Compound	Case	Functional	Remark	Effective screening length [Å]
shorted metal-ferroelectric-metal structure of Pca2_1 Hf0.5Zr0.5O2(001) with Ti-terminated TiN(111) as top and bottom electrodes	8 cation planes thick, ordered alloy, rock-salt TiN strained to fit the film, abrupt single-domain model, polarization counted from cubic fluorite, with Al in place of the metal of the electrode's first plane at its top interface, at the top electrode	r²SCAN+rVV10	this method missed its lab check; includes any change in the interface's bonding	0.050